Simulation summary

formula, symmetry, functional, result
orthorhombic Sr(SCN)2, "Pnnm, #58", DFT (PBEsol), optical permittivity ε_opt 3.39; min. optical phonon freq. (Γ point) -18 1/cm; maximum phonon frequency ω_max at Γ (with NAC) 2105 1/cm
trigonal RbNa3(SO4)2, "P-3m1, #164", DFT (r2SCAN), optical permittivity ε_opt 2.29
rhombohedral NaAsF6, -, DFT (r2SCAN), optical permittivity ε_opt 1.85; lowest optical phonon frequency 83 1/cm; maximum phonon frequency ω_max at Γ (with NAC) 745 1/cm; vibrational frequency of Na with all other atoms fixed 199 1/cm
tetragonal AgLaOS, "P4/nmm, #129", DFT (r2SCAN), optical permittivity ε_opt 6.30